gas-phase reaction Zn(OH)2 → Zn(OH) + OH / a collision-limit estimate on ωB97M(2)//PBE0-D3(BJ) (remark: not checked against measurements) / log10 of the upper limit to the high-pressure-limit rate constant (s⁻¹) at 200 °C: -28.2 / log10 of the upper limit to the high-pressure-limit rate constant (s⁻¹) at 300 °C: -20.3 / log10 of the upper limit to the high-pressure-limit rate constant (s⁻¹) at 400 °C: -14.7
hydrogen interstitial close to the amorphous HfO₂/amorphous InGa₃Zn₂O₈ interface, site in a-InGa₃Zn₂O₈ at 0.9 Å from interface no. 1, coordinated by 1 O in the +1 state and by 1 O in the -1 state / DFT (r2SCAN) (remark: one site in one model; shallow levels aren't counted) / Fermi-level-independent charge state in the band gap of amorphous InGa₃Zn₂O₈: 1 e
amorphous Al₂O₃ surface with an OH density of 7.2 nm⁻², MoOCl4 adsorbed on a full inhibitor layer of aniline (bound by aniline + OH* → C6H6N* + H2O; 4.5 per nm²), supercell area of 1.11 nm² / transition-state theory on HSE06-D3(BJ)//r²SCAN+rVV10 (remark: not checked against measurements; its electronic state is in doubt; one patch of a glass that a learned potential made; the adsorbed precursor is ionized, so this holds only at about one per cell; the slab has a lower form; with estimated vibrations) / Arrhenius E_des for intact molecular desorption at 400 °C: 0.60 eV / log10(k_des/s⁻¹) for molecular desorption at 250 °C: 10.5 / log10(k_des/s⁻¹) for molecular desorption at 400 °C: 11.8 / log10(k_des/s⁻¹) for molecular desorption at 550 °C: 12.6
gas-phase reaction TaF4(NH2) → TaF4 + NH2 / a collision-limit estimate on ωB97M-V//PBE0-D3(BJ) (remark: not checked against measurements) / log10 of the upper limit to the high-pressure-limit rate constant (s⁻¹) at 200 °C: -26.2 / log10 of the upper limit to the high-pressure-limit rate constant (s⁻¹) at 300 °C: -18.4 / log10 of the upper limit to the high-pressure-limit rate constant (s⁻¹) at 400 °C: -12.9